Calculations on NaBeN (P4/nmm) with r²SCAN yield a volume of 9.5 Å³/atom.

With r2SCAN+rVV10, we obtain for Cs2Au3As2 (#164) a volume of 34.5 Å³/atom.